Calculated properties

trigonal ZrSn₂O₆ in P-31m, neutral zirconium vacancy by DFT-r2SCAN → vacancy-induced change in total magnetic moment 0.00 μ_B
tetragonal MnPt₅Ge in P4/mmm, neutral manganese vacancy by DFT-r2SCAN → vacancy-induced change in total magnetic moment -4.8 μ_B